Computed values

Within ωB97M-V/SMD//B3LYP-D4, the aqueous cleavage of the Si-O bond of Si(OH)F2-OH by water (3 further explicit waters, in pure water, associative path) (remark: this method missed its lab check) is found to have a contribution of the gas-phase electronic energy to Δ‡G at T = 25 °C of -27.5 kJ/mol, a continuum solvation contribution to the Gibbs energy of activation at 25 °C of 1.1 kJ/mol, a zero-point component ΔE_ZPE of the Gibbs activation energy at 25 °C of 7.2 kJ/mol, a thermal enthalpy term in the activation free energy at 25 °C of -5.5 kJ/mol and an entropic barrier −TΔS‡ at 25 °C of 53.9 kJ/mol. An N atom (bonded to N and O) of intact adsorbed N2O on a-HfO2 with F coverage of 6.7 nm⁻² (coverage 0.84 × 10¹⁴ cm⁻²) was studied in r²SCAN on r²SCAN+rVV10 geometries (remark: one small patch, and a learned potential made the glass; the surface is metastable, as it has a lower form; less sure, as electrons probably drifted into a level that the hole pulls down), where its net Bader charge of the core-ionized nitrogen atom, core-hole charge included equals -0.33 e and its adsorbate Bader electron gain in the core-hole state (overstates charge transfer) equals 0.33. layered hexagonal (held flat) AlN with Mg on 16.7% of the cation sites and Si on 16.7% of the cation sites (clamped to the wurtzite phase's (0001) plane at +1% biaxial strain, one quasi-random Al32Mg8Si8N48 cell) was studied in DFT (PBEsol) (remark: not checked against measurements), where its lattice constant a equals 3.157 angstrom and its cell length c equals 4.368 angstrom. Within r²SCAN on r²SCAN+rVV10 geometries, an O atom (bonded to C, and to La of the surface; accepting an H bond from O) of intact adsorbed HCOOH on hydroxylated hexagonal La2O3(0001) (10.0 OH/nm²) (coverage 0.83 × 10¹⁴ cm⁻²) (remark: one of several forms of this termination; the surface is metastable, as it has a lower form; at best metastable, as a reacted form is lower; a bond of the surface opens; a little less sure, as it converged slowly) is found to have a net Bader charge of the core-ionized oxygen atom, core-hole charge included of -0.75 e and an adsorbate Bader electron gain in the core-hole state (overstates charge transfer) of 0.28. The band of the antisymmetric Si-O stretch of O bonded to two Si (one mode per cell) at the reacting site after the step O-SiMe3* + SiH2Cl2 → O-SiH2Cl* + SiMe3Cl (earlier: SiMe3(NMe2) binds at O-H and loses NMe2 as HNMe2) on hydroxylated α-cristobalite SiO2(101) (single silanols, 4.9 OH/nm²) (supercell cross-section 1.6 nm²) was studied in rev-vdW-DF2 (remark: not checked against measurements; the product may have lower forms), where its IR band intensity per simulation cell (electric field along the surface normal) equals 280 km/mol. Si on Ga's site next to Te on P's site in zinc-blende GaP (space group F-43m) (charge 0, C3v symmetry, atom: the defect's Si, with 3 P as neighbours) was studied in r2SCAN meta-GGA, where its largest wavenumber from the one-atom partial Hessian (rest of the lattice frozen) equals 359 cm^-1, its second-highest vibrational wavenumber from the single-atom partial Hessian (all other atoms frozen) equals 359 cm^-1 and its Einstein wavenumber along the softest principal axis (all other atoms fixed) equals 218 cm^-1. Interstitial H at the C core of the 90° Shockley partial in SiC (space group F-43m) (Burgers vector 1/6⟨112⟩, line along ⟨110⟩, glide plane (111), core structure: glide set, with the double-period reconstruction, one defect per 12.3 Å of line) was studied in r2SCAN meta-GGA (remark: this method missed its lab check in Si), where its binding energy to the dislocation (positive = attractive) for a mid-gap Fermi level, charge state 0 at the core and +1 in the bulk equals 1.63 eV, its segregation energy to the dislocation for charge state +1, sign chosen so that positive means attraction equals 1.23 eV and its segregation energy to the dislocation for charge state -1, sign chosen so that positive means attraction equals 1.66 eV. Ce on Zn's site in ZnInGaO4 (space group R3m) (ordered model, charge +2, no free-carrier scattering, 1e20 defects/cm³) was studied in PBEsol (partly with r²SCAN force constants) + T-matrix and Boltzmann transport (remark: the same calculation in r2SCAN missed its lab check on dopants that give free carriers; the defect's scattering is probably a little low; the real, disordered material conducts heat much less well), where its defect contribution to the mean phonon scattering rate at 0.5 THz equals 0.28 ns⁻¹, its defect contribution to the mean phonon scattering rate at 1 THz equals 8.0 ns⁻¹, its defect contribution to the mean phonon scattering rate at 1.5 THz equals 150 ns⁻¹, its defect contribution to the mean phonon scattering rate at 2 THz equals 160 ns⁻¹, its defect contribution to the mean phonon scattering rate at 3 THz equals 75 ns⁻¹ and its defect contribution to the mean phonon scattering rate at 4 THz equals 62 ns⁻¹. In2O3 (Ia-3) with I on 2.08% of the O sites (9.5×10²⁰ cm⁻³) (periodic array of neutral dopants, at the undoped r2SCAN lattice, no spin-orbit coupling) was studied in r2SCAN meta-GGA (remark: not checked against measurements), where its doping-induced shift of the lowest sublevel of the split valence band edge equals -0.161 eV, its spectral weight of the lowest VBM-derived level equals 25 %, its energy shift upon doping of the second-lowest component of the split valence band maximum equals -0.059 eV, its second-lowest-sublevel spectral weight of the split valence band edge Ev equals 11 %, its doping shift of the third-lowest level of the split valence-band edge equals -0.009 eV and its spectral weight of the third-lowest level into which the valence band edge splits equals 52 %. Within RPBE on r²SCAN geometries, one impact of a neutral 5 eV F atom on Si(100)-(2×1), with one F on each dimer atom (incident along the normal, aimed at a point 0.1 Å from the highest Si atom, on a line that passes 0.59 Å from F 1.5 Å above the top and 0.10 Å from Si at the top, slab at 0 K) (remark: not checked against measurements; one trajectory, not a mean) is found to have a net energy change after the F impact: relaxed slab with the F plus whatever left it at rest, minus pristine slab plus free F of -3.40 eV. the second transition state in the aqueous cleavage of the Si-Si bond of Si(OH)3-SiH2SiH3 (a cluster model of silicon) by water (3 further explicit waters, in pure water, associative path; at this point: Si-Si breaks and H transfer) was studied in B3LYP-D4/C-PCM, where its r(Si–Si_leaving) equals 3.008 angstrom and its magnitude of the imaginary wavenumber equals 120 cm^-1. Within DFT (PBEsol), Nb diffusion along the Σ7 (321)[-111] symmetric tilt grain boundary in bcc Mo (remark: the same calculation in r2SCAN missed its lab check) is found to have a ΔE_sub of Nb relative to the most stable Nb state there of 0.00 eV, a ΔE(Nb_Mo–V_Mo) vs. the lowest-energy Nb configuration there of 1.43 eV and a ΔE of the Nb interstitial or interstitialcy vs. the most stable Nb configuration there of 1.67 eV. I(C) in diamond (C) was studied in HSE06 hybrid DFT (remark: the host's gap may be too narrow; not converged with the cell's size), where its transition level ε(3+/2+) measured from the VBM equals 0.81 eV, its transition level ε(3+/2+) measured down from the CBM equals 4.49 eV, its transition level ε(2+/+) measured from the VBM equals 1.92 eV and its transition level ε(2+/+) measured down from the CBM equals 3.38 eV. Within HSE06 hybrid DFT, the (Ge(Ga) + Fe(Ga)) complex in GaN (charge 0, spin 2, about C1 symmetry, nucleus: N with 1 Ge at 1.83 Å, 2 Ga at 1.95 Å and 1 Fe at 2.10 Å, 2.1 Å from the atom with the most spin) is found to have a p-projected spin magnetization within the atom's PAW sphere of 0.020 electrons. gaseous GaCl3(OMe2) (name: trichloro(dimethyl ether)gallium) was studied in G0W0@ωB97X-D3(BJ)//ωB97X-D3(BJ), where its negative of the energy of occupied level 1 relative to vacuum, counted from the highest, degenerate levels grouped equals 11.3 eV. An In atom (bonded to 5 O at 2.04 to 2.31 Å) in amorphous In-Ga oxide (In:Ga = 2:1) (defect-free, quenched sample 3) was studied in HSE06 on r²SCAN geometries (remark: such values missed their lab check, which had only other elements; a learned potential made the glass), where its C_Q(¹¹⁵In) equals 189 MHz. Within PBE0-D3(BJ)//ωB97X-D3(BJ), the bimolecular gas-phase insertion step GeH2 + WOCl4 → WO(GeH2Cl)Cl3 (remark: the same calculation in ωB97M-V missed its lab check on transition metals' reaction enthalpies) is found to have a H(products) − H(reactants) at 298 K of -185.6 kJ/mol. An O atom (bonded to 2 In and 1 Ga; 2.38 Å from the defect) at interstitial H (charge -1; as H on metal; nearest metals Zn at 1.7 Å, In at 1.8 Å, In at 2.8 Å, In at 2.8 Å and Ga at 3.4 Å) in a-InGaZnO (In:Ga:Zn = 3:1:2) was studied in LAK on r²SCAN geometries (remark: such values missed their lab check; a learned potential made the glass; usually not the lowest form at this charge), where its ¹⁷O quadrupole coupling constant (C_Q) equals 5.05 MHz. Within PBEsol + Landauer transport, the hydrogen-containing Σ = 3 (112)[1-10] symmetrical tilt boundary in face-centred cubic Ir (interstitial solute, N/A = 5.52 nm⁻²) (remark: the same calculation in r2SCAN missed its lab check on pure metals' clean boundaries; may not be converged) is found to have a ΔγGB (specific resistance change from the clean GB) of -0.055 fΩ m², a RA of 0.508 fΩ m², a mean electron reflectivity of 50.6 % and a Landauer conductance per unit area of 0.9945 ×10¹⁵ S/m². Within HSE06 ΔSCF on r²SCAN geometries, the (H(i) + Y(Al)) complex in alpha-Al2O3 (space group R-3c, rhombohedral) (charge +1, atom: O with 1 H at 0.99 Å, 3 Al at 1.93 to 2.19 Å and 1 Y at 2.40 Å, 1.0 Å from the defect) (remark: such values missed their lab check) is found to have an O 1s core-level shift relative to the perfect crystal of 2.38 eV. Within r²SCAN+rVV10//rev-vdW-DF2, atomic O adsorbed on Ru(0001) precovered with 1.3 hfac per nm² (1.59 nm² cell, hfac: hexafluoroacetylacetonate) (remark: the same calculation in rev-vdW-DF2 missed its lab check on clean surfaces) is found to have an E_form using H2O gas and H2 gas as references of -0.77 eV. An O atom (neighbours Zn at 1.96 Å (which has 4 O), Zn at 1.98 Å (4 O), Zn at 2.03 Å (4 O), In at 2.20 Å (5 O); 2.44 Å from the defect) at an O vacancy (charge 0; the missing O was bonded to 2 In and 2 Zn; nearest metals In at 1.6 Å, In at 1.9 Å, Zn at 2.3 Å, Zn at 2.7 Å and Zn at 2.9 Å) in a-InGaZnO (In:Ga:Zn = 5:1:6) was studied in LAK with a full core hole on r²SCAN geometries (remark: such values missed their lab check; a learned potential made the glass), where its shift in the O K-edge absorption threshold with respect to the same atom without the defect equals -0.07 eV and its ΔE_centroid (O K-edge XAS, relative to the same atom without the defect) equals -0.44 eV. polar orthorhombic HfO2 (space group Pca2_1) with 6.25% of the cations replaced by Y and 3.12% by Mo (0 GPa, one Hf29Y2MoO64 quasirandom supercell, spatially uniform +P to −P switching, tetragonal pathway) was studied in r²SCAN+rVV10 (remark: this method missed its lab check; real films switch at far lower fields), where its Ec (intrinsic, max. path slope, forward) equals 15.3 MV/cm and its backward intrinsic coercive field (maximum-slope estimate from the switching path) equals 13.8 MV/cm. PtSi (space group Pnma, orthorhombic) (MnP-type cell with c > a > b, [001] shear loading on (010), otherwise stress-free) was studied in r2SCAN meta-GGA (remark: in r2SCAN the structure is unstable, or nearly so, even before it's strained), where its d(Si–Si) (most elongated Si–Si bond, shear strain γ = 17.5%) equals 3.442 angstrom, its d(Si–Si) (most elongated Si–Si bond, shear strain γ = 19.2%) equals 3.508 angstrom and its d(Si–Si) (most elongated Si–Si bond, shear strain γ = 21%) equals 3.537 angstrom.